Computed values

compound	space group	method	remark	result
trigonal ordered Hf$_{0.75}$Ti$_{0.25}$Se$_{1.25}$Te$_{0.75}$	P3m1	BEEF-vdW	-	density of states within about 0.4 eV of the Fermi level 0.309 states/eV per atom
orthorhombic Co1 Ir1 Si4 Ta2 Zr2	C222	MGGAC	-	density of states within about 0.4 eV of the Fermi level 0.676 states/eV per atom; spin polarisation near the Fermi level -0.47 %; largest spin moment on one atom 1.482 μB
tetragonal Co1 Ni1 P1	P4/nmm	r2SCAN	doubtful: the average over energy may be far from the value at the Fermi level itself, and can even change the other way	density of states within about 0.4 eV of the Fermi level 0.330 states/eV per atom
monoclinic As3 Sb1 Se2 Y6	C2	revTPSS	-	density of states within about 0.4 eV of the Fermi level 0.290 states/eV per atom